When Zr on Ac's site in TlAcTe2 (R-3m) is calculated with the study of a defect in HSE06 (with r²SCAN+rVV10's lattice and size correction), the ionisation energy of the Zr donor (E_CBM − ED) from HSE06 is 0.57 eV, the EA − E_VBM of the defect (HSE06) is 1.70 eV and the distance of the deepest charge transition level from the closer band edge, calculated with HSE06 is 0.57 eV. We ran the study of a defect in HSE06 (with r²SCAN+rVV10's lattice and size correction) on zirconium incorporated on the aluminum sublattice (ZrAl) in AlSb (aluminium antimonide) (F4̄3m) and found that its ionisation energy of the Zr donor (E_CBM − ED) from HSE06 is 0.89 eV, its EA − E_VBM of the defect (HSE06) is 1.56 eV and its distance of the deepest charge transition level from the closer band edge, calculated with HSE06 is 0.87 eV. When zirconium incorporated on the aluminum sublattice (ZrAl) in Al₅Sb₃Te₃ (I2₁2₁2₁) is calculated with the study of a defect in HSE06 (with r²SCAN+rVV10's lattice and size correction), the ionisation energy of the Zr donor (E_CBM − ED) from HSE06 is 1.03 eV and the distance of the deepest charge transition level from the closer band edge, calculated with HSE06 is 0.79 eV.